First-principles data

compound & space group & case & method & result \\
\hline
Li3GaN2 & Ia-3 & -3% biaxial strain in the (110) plane, other dimensions held & DFT-PBEsol & frequency of the lowest Γ-point optical mode (negative values denote imaginary frequencies) 157.6 cm⁻¹; one-third of the trace of the high-frequency dielectric tensor 5.026; mean long-wavelength refractive index 2.242 \\
tetragonal Nb₃Ru₄Ag & I4/mmm, no. 139 & - & DFT-PBEsol & frequency of the lowest Γ-point optical mode (negative values denote imaginary frequencies) 87.65 cm⁻¹ \\
hexagonal AuSbO₂ & P6₃/mmc, no. 194 & - & optPBE-vdW & frequency of the lowest Γ-point optical mode (negative values denote imaginary frequencies) -119.3 cm⁻¹ \\
hexagonal MgAl₂B₆ & P6/mmm, no. 191 & - & DFT-PBEsol & frequency of the lowest Γ-point optical mode (negative values denote imaginary frequencies) 248.4 cm⁻¹ \\